r²SCAN gives a (0001)-oriented surface of CoIr (#187) a surface energy of 2.22 J/m². r2SCAN+rVV10 gives the (20-23) surface of Tl (P63/mmc) a surface energy of 0.53 J/m². Experiment gives Tl (phase not stated) a mean surface energy of 0.562 J/m² (525 to 559 K). r²SCAN gives a (001)-oriented surface of InCl3 (#63) a surface energy of 0.20 J/m². r²SCAN gives the (211) surface of Zr3Sn2 (P4/mbm) a surface energy of 1.38 J/m².